Computed values

- Pt (space group Fm-3m), Br at a vacancy trap site, Br adjacent to 12 Pt: r²SCAN (remark: run without spin, though r2SCAN would give the crystal moments) q_Bader(Br) 0.05 e, Br Bader volume 15.1 Å3
- HF2⁻-mediated Si–N bond breaking in the SiF3-NHSiH3 cluster model of silicon nitride in water, 1 further explicit water, etchant at 1 mol/L, associative path: LC-ωPBE-D3(BJ)/SMD//B3LYP-D4 (remark: this method missed its lab check; the change with temperature is unreliable; with so few waters the barrier may be far off; ωB97M-V's Si-N barriers are far below those from measured etch rates) log₁₀(k_TST/s⁻¹) per bond (80 °C, [etchant] = 1 M) 7.5
- non-crystalline Ga2O3, O atom (bonded to 3 Ga; 3.61 Å from the defect) (the lower in coupling of 2 such) at interstitial H (charge -1; as a hydroxyl; nearest metals Ga at 2.3 Å, Ga at 2.5 Å, Ga at 2.7 Å, Ga at 2.8 Å and Ga at 3.0 Å): HSE06 on r2SCAN geometries (remark: such values missed their lab check; a learned potential made the glass; metals trap two of the electrons; includes a lasting rearrangement of the glass) ¹⁷O NMR quadrupolar coupling parameter C_Q 4.93 MHz
- zinc blende GaAs, gallium-site iridium, charge state +1, total spin 1/2, approximate point group C3v: r2SCAN on HSE06 geometries (remark: sensitive to the k-mesh) spin population summed over all As atoms 0.38 electrons, spin population summed over all Ga atoms 0.21 electrons, spin population summed over all Ir atoms 0.41 electrons
- metathesis reaction Sn(CH3)2Cl2 + Al(CH3)3 → Sn(CH3)3Cl + Al(CH3)2Cl in the gas phase: PW6B95-D3(BJ)//ωB97X-D3(BJ) (remark: not checked against measurements) enthalpy of reaction at 298 K -59.7 kJ/mol
- gaseous SnCpMe3, name: (cyclopentadienyl)trimethyltin: G0W0@ωB97X-D3(BJ)//ωB97X-D3(BJ) (remark: not checked against measurements) binding energy of occupied level 2, counted from the highest, with levels of like energy grouped 8.9 eV, binding energy of occupied level 3, counted from the highest, with levels of like energy grouped 10.2 eV, binding energy of occupied level 4, counted from the highest, with levels of like energy grouped 11.8 eV, binding energy of occupied level 5, counted from the highest, with levels of like energy grouped 12.6 eV, binding energy of occupied level 6, counted from the highest, with levels of like energy grouped 13.4 eV, binding energy of occupied level 7, counted from the highest, with levels of like energy grouped 13.9 eV
- a-In–Ga–Zn–O with cation ratio In:Ga:Zn = 1:3:6, O atom (bonded to 1 In, 1 Ga and 2 Zn; 3.90 Å from the defect) at interstitial H (charge +1; as a hydroxyl; nearest metals Zn at 2.5 Å, Zn at 2.5 Å, Zn at 2.6 Å, Ga at 3.1 Å and In at 3.6 Å): LAK on r2SCAN geometries (remark: such values missed their lab check; a learned potential made the glass; includes a lasting rearrangement of the glass) ¹⁷O NMR quadrupolar coupling parameter C_Q 2.30 MHz
- monoclinic ZrO2 (space group P21/c), zirconium-site iridium, charge +1, spin 1, about C1 symmetry, nucleus: O with 1 Ir at 2.05 Å and 3 Zr at 2.22 to 2.52 Å, 2.05 Å from the atom with the most spin: PBEsol on HSE06 geometries (remark: the ground state is unsure) ¹⁷O isotropic hyperfine coupling constant -2.23 MHz, electron–nuclear dipolar coupling constant T for ¹⁷O (A∥ = A_iso + 2T) -6.15 MHz, e²qQ/h for ¹⁷O -4.47 MHz, local spin population from Voronoi analysis 0.082 electrons
- amorphous In-Zn mixed oxide with a molar In-to-Zn ratio of 2:1, In atom (bonded to 5 O at 2.09 to 2.18 Å), defect-free, melt-quenched sample 5: HSE06 on r2SCAN geometries (remark: such values missed their lab check, which had only other elements; a learned potential made the glass) QCC C_Q for In-115 164 MHz
- gas-phase ion-pair formation e⁻ + Ti(NMe2)3(O2CH) → Ti(NMe2)2(O2CH)⁻ + NMe2⁺ (rearranged) + e⁻: r2SCAN-D4//ωB97X-D3(BJ) (remark: not checked against measurements; a ground state's spin is unsure) 0 K thermochemical limit for the reaction 8.91 eV
- the reaction SiH2I2* → SiH2I* + I* on Ni/Si-terminated NiSi(111) precovered with 8.6 CO per nm², 1.16 nm² cell: harmonic transition-state theory on optB88-vdW//rev-vdW-DF2 (remark: the same calculation in rev-vdW-DF2 missed its lab check on clean surfaces' barriers; the surface itself rearranges; it may split as it lands; the layer rearranges into a higher form than its reference, and a lower one may exist) log10 k_fwd (s⁻¹) at 200 °C -9.7, log10 k_fwd (s⁻¹) at 300 °C -5.9, log10 k_fwd (s⁻¹) at 400 °C -3.2
- hexagonal wurtzite Al0.67Sc0.33N(0001) slab between the Ti-terminated (111) surfaces of two TiN electrodes shorted together, 8 cation planes thick, ordered alloy with zigzag chains of the rarer cation, rock-salt TiN strained to fit the film, abrupt single-domain model, with Hf in place of all the outermost cations at its top interface, polarized toward the top interface: PBEsol on r2SCAN+rVV10 geometries (remark: not checked against measurements; the electrode is strained by up to 5.6%) change in electron barrier height at the top interface relative to the stoichiometric interface -0.82 eV
- monoclinic HfO2, defect pair of hafnium-site scandium and an oxygen vacancy defect, most stable geometry for each charge state: r²SCAN (remark: not checked against measurements) relaxation volume of the defect with charge -1, electron chemical potential at the VBM -0.3 Å3, charge-state -1 relaxation volume, Fermi level pinned to the conduction band edge -1.2 Å3, dE_f/dε_∥ ((001) biaxial strain, tension positive, charge state -1, E_F = E_VBM) -33 meV/%, dE_f/dε (uniaxial stress ∥ [100], tensile ε > 0, q = -1, E_F = E_VBM) -43 meV/%
- uncovered Al(111) surface, reaction Cu(acac)2 → Cu(acac)* + acac* (dissociative adsorption), periodic surface cell, 1.10 nm²: rev-vdW-DF2//r2SCAN+rVV10 (remark: r2SCAN+rVV10 missed its lab check on barriers; a barrierless path may exist; a higher saddle may lie on the way; crowded by its periodic images; the saddle covers only a later part of the step; the saddle covers only part of the step) reverse activation energy 0.52 eV
- polar Pca2₁ HfO2 containing Sc on 6.25% of cation sites together with compensating O-site vacancies on 1.56% of O sites, biaxially strained (-2%) (111) film, single Hf30Sc2O63 SQS, coherent polarization reversal, O-crossing path through Pbcm (cation planes traversed): r²SCAN (remark: not checked against measurements) polarization switching barrier 163.1 meV per formula unit, E_reversed − E_initial (dopants fixed in place) 7.5 meV per formula unit, P_s = ΔP/2 along the c axis 67.5 μC/cm2
- vacant Si site near the interface of SiO2 on 4H-SiC(1-100), 3-C, 1-O bonded site in 4H-SiC, 1.0 Å from interface 1: HSE06 (remark: one site in one model; one charge is only metastable; includes a wider rearrangement of the stack; its rebonding leaves an atom further out short of a bond; not converged with the cell's size; this method missed its lab check) vertical transition level for charge -3 to -4 above the VBM of 4H-SiC 3.84 eV, relaxation energy after the vertical transition from charge -3 to -4 0.36 eV, vertical transition level for charge -4 to -3 above the VBM of 4H-SiC 3.17 eV, relaxation energy after the vertical transition from charge -4 to -3 0.31 eV, mass-weighted distortion ΔQ (-3/-4) 0.8 amu^½ Å